{"formula": "Ba2SiSe4", "sg": "P21/m", "case": "Tm on Ba's site, site 2e at 0.21 0.25 0.04, in the growth that favours it most", "xc": "r2SCAN+rVV10 with HSE06 band edges", "E_form at the VBM (q = +1) [eV]": -0.64, "E_form at the VBM (q = -1) [eV]": 4.51, "E_form at the VBM (q = -2) [eV]": 7.57, "E_form at the VBM (q = -3) [eV]": 10.12}